GaInTe3 in Cc, #9 / G0W0 from r2SCAN, before the exciton / computed band gap by G0W0, before the exciton: 1.63 eV
Ca2Pt3O8 in R-3m / G0W0 from r2SCAN, before the exciton / computed band gap by G0W0, before the exciton: 3.07 eV
Al2GaInO6 in C2/c, #15 / G0W0 from r2SCAN, before the exciton / computed band gap by G0W0, before the exciton: 4.54 eV